Computed values

With B2GP-PLYP-D3(BJ)//ωB97X-D3(BJ), we obtain for the reaction C2F5CN(g) + e⁻ → C2F5(g) + CN⁻(g) (parent molecule: pentafluoropropionitrile) (remark: not checked against measurements) a thermochemical reaction threshold ΔE(0 K) of 0.83 eV. Calculations on an O atom (neighbours Ga at 1.83 Å (which has 4 O), Ga at 1.85 Å (4 O), Ga at 1.95 Å (5 O); 2.42 Å from the defect) at an O vacancy holding one H (charge +1; as H on metal; the missing O was bonded to 2 In and 2 Ga; nearest metals In at 2.0 Å, Ga at 2.3 Å, In at 2.3 Å, Ga at 2.4 Å and In at 2.9 Å) in amorphous In-Ga-Zn oxide (In:Ga:Zn = 3:2:1) with HSE06 ΔSCF on r²SCAN geometries (remark: not checked against measurements; a learned potential made the glass; without the cell's charged background, about 0.2 eV higher per unit of positive charge) yield an O 1s XPS binding energy shift vs. the mean over O atoms in the defect-free film of 1.19 eV. With PBEsol on rescaled r²SCAN geometries, we obtain for a free-standing (111) slab, 1.15 nm thick, of Al (aluminium) (Fm-3m) (5 layers of atoms, upper face decorated with ordered oxygen adatoms (7.3 nm⁻²), J ∥ [1-21], T = 300 K) (remark: not checked against measurements) a ballistic conductance per unit width of 13.3 G₀/nm, a ballistic Landauer conductance per cross-sectional area G/A of 0.890 ×10¹⁵ S/m², a ratio of ballistic conductance per cross-sectional area to that of the bulk of 0.594, a ratio of electrical conductivity to that of the bulk for a common constant relaxation time of 0.357 and a ballistic conductance relative to the clean film along the same crystal direction of 0.629. Calculations on a nitrogen-for-oxygen substitution (NO) in alpha-aluminium oxide (spin-1/2 center with charge 0 and roughly C2 symmetry) with PBEsol on HSE06 geometries yield a N↑ − N↓ summed over all Al atoms of 0.04 electrons, a N↑ − N↓ summed over all N atoms of 0.74 electrons and a N↑ − N↓ summed over all O atoms of 0.22 electrons. Calculations on the etch step (*N)2(*NH)SiH + H2O(g) → (*N)2(*NH)Si(OH) + H2(g) (H2O replacing H) on β-Si3N4(0001) slab capped with 6.0 NH2/nm² and 6.0 NH/nm² (in-plane cell area of 1.50 nm²) with RPBE//r²SCAN+rVV10 (remark: r2SCAN+rVV10 missed its lab check on barriers) yield an activation barrier relative to the adsorbed reactants of 2.15 eV, a saddle-point energy relative to the separated-reactant asymptote of 2.01 eV and a reverse activation energy relative to the adsorbed products of 2.94 eV. With PBE0-D3(BJ), we obtain for gaseous SiH3(SiCl3) a R(Si-H), central atom-ligand of 1.483 angstrom, a Si-Si distance (centre to ligand) of 2.329 Å, an IAO partial charge of the central Si atom of 0.29 e and a q(Si) of the central atom from Bader analysis of 2.45 e. Calculations on electron-impact ion-pair formation of Li⁺ and Br⁻ from gas-phase LiBr with CCSD(T)//ωB97X-D3(BJ) (remark: not checked against measurements) yield a thermochemical reaction threshold ΔE(0 K) of 6.32 eV. Calculations on the etch reaction Co(s) + HCOOH(g) → Co(HCOO)(g) + 0.5 H2(g) of bulk Co (P63/mmc) with rev-vdW-DF2//r²SCAN+rVV10 (remark: only r2SCAN+rVV10 has a lab check's verdict) yield an overall reaction energy per removed atom of 3.91 eV. Calculations on Mn at the coincidence boundary between Ru (0001) and WC-prototype TaN (0001) terminated by Ta (areal solute density 1/1.01 nm⁻², commensurate 16:13 surface cells, θ = 13.9°, ε(TaN) = 2.2%, 2.2%) with r²SCAN (remark: not checked against measurements; an idealized interface, with no sites tried inside the TaN; the host has moments that may be an artifact; the conductor would break within itself first) yield an E_seg^FS, solute from a bulk substitutional site in Ru to the Ru fracture surface (negative = binding) of -0.71 eV. With HSE06, we obtain for O-vacancy defect near the interface of an amorphous HfO2 film on amorphous In3GaZn2O8 (site in the amorphous HfO2 film, 3.4 Å off interface 1, CN = 3 (Hf)) (remark: one site in one model; one charge is only metastable; not converged with the cell's size; this method missed its lab check) a thermodynamic charge-state transition energy (+1/0) measured from the valence band top of amorphous In3GaZn2O8 of 3.20 eV, a trap level (+1/0) below E_C of a-In3GaZn2O8 of -0.94 eV, a thermodynamic charge-state transition energy (+1/0) measured from the valence band top of amorphous HfO2 of 3.65 eV and a trap level (+1/0) below E_C of a-HfO2 of 1.90 eV. With CCSD(T)//ωB97X-D3(BJ), we obtain for the gas-phase dissociative ionization e⁻ + GeMe3(SiH3) → GeMe2(SiH3) + CH3⁺ + 2 e⁻ (remark: not checked against measurements) a thermochemical reaction threshold ΔE(0 K) of 13.13 eV. Calculations on an N atom (bonded to 2 H, and to Al and Ni of the surface) of intact adsorbed NH2 on bare NiAl(110) (coverage 1.08 per nm²) with r²SCAN ΔSCF on r²SCAN+rVV10 geometries (remark: its lab check passed, but had no case like this) yield an E_B(N 1s) (E_F = 0, calibrated to one experimental line) of 398.00 eV.